When the intermetallic YZnGa (10-12) surface (space group P6<sub>3</sub>/mmc) (top layer ZnGa, then 2 Y) is calculated with r2SCAN, the E<sub>vac</sub> − E<sub>F</sub> is 3.47 eV.